r²SCAN predicts that rhombohedral Al1 P1 Si6 (R3m) has a theoretical min. direct gap of 0.18 eV.
r2SCAN+rVV10 gives nordenskiöldine (CaSn(BO3)2) a wavenumber of the lowest optical phonon at the Γ point of 169 1/cm and a highest Γ-point phonon frequency including LO–TO splitting of 1401 1/cm.